Calculated properties

* (111) face of bare iridium, ordered monolayer of the carboxylic acid C13H10O2 (R-COOH → RCOO* + ½ H2, R = biphenyl-4-yl), molecules packed at 5.24 per nm², 2 to a cell: rev-vdW-DF2 (remark: this kind of calculation missed its lab check) adlayer thickness from the outermost atom of the uncoated surface to that of the adsorbates, disregarding hydrogen 11.2 Å
* (111) face of bare gold, ordered monolayer of the phosphonic acid C4H11O3P (R-PO(OH)2 → RPO3* + H2, R = butyl), molecules packed at 3.43 per nm², 1 to a cell: rev-vdW-DF2 (remark: this kind of calculation missed its lab check; without the herringbone reconstruction) adlayer thickness from the outermost atom of the uncoated surface to that of the adsorbates, disregarding hydrogen 4.9 Å
* (111) face of bare nickel, ordered monolayer of the amine C4H11N (R-NH2 → RNH2*, R = butyl), molecules packed at 3.85 per nm², 1 to a cell: rev-vdW-DF2 (remark: this kind of calculation missed its lab check) adlayer thickness from the outermost atom of the uncoated surface to that of the adsorbates, disregarding hydrogen 6.6 Å
* (100) face of bare copper, ordered monolayer of the carboxylic acid C12H22O2 (R-COOH → RCOO* + ½ H2, R = undec-10-enyl), molecules packed at 4.51 per nm², 2 to a cell: rev-vdW-DF2 (remark: this kind of calculation missed its lab check) adlayer thickness from the outermost atom of the uncoated surface to that of the adsorbates, disregarding hydrogen 13.9 Å
* TiO2 (anatase, (101) surface, no adsorbates), ordered monolayer of the phosphonic acid C11H26NO3P (R-PO(OH)2 → RPO3H* + H*, R = 11-aminoundecyl, H* on a surface anion), molecules packed at 3.45 per nm², 2 to a cell: rev-vdW-DF2 (remark: this kind of calculation missed its lab check) adlayer thickness from the outermost atom of the uncoated surface to that of the adsorbates, disregarding hydrogen 11.9 Å
* (111) face of bare silver, ordered monolayer of the thiol C12H23F3S (R-SH → RS* + ½ H2, R = 12,12,12-trifluorododecyl), molecules packed at 4.63 per nm², 1 to a cell: rev-vdW-DF2 (remark: this kind of calculation missed its lab check; without the metal adatoms that real thiolates bind) adlayer thickness from the outermost atom of the uncoated surface to that of the adsorbates, disregarding hydrogen 15.6 Å
* clean wurtzite ZnO(10-10) slab, ordered monolayer of the phosphonic acid C6H2F5O3P (R-PO(OH)2 → RPO3H* + H*, R = pentafluorophenyl, H* on a surface anion), molecules packed at 3.98 per nm², 2 to a cell: rev-vdW-DF2 (remark: this kind of calculation missed its lab check; protons moved, so the layer isn't quite the equation's product) adlayer thickness from the outermost atom of the uncoated surface to that of the adsorbates, disregarding hydrogen 7.9 Å